Calculated properties

1. (110) CaIrO3-type NaCoF₃ surface, film 5.7 angstroms in thickness: r2SCAN electron affinity 3.11 eV
2. (101̄0) PdNiGe surface (#189), film 5.4 angstroms in thickness: r2SCAN surface energy 1.61 J/m²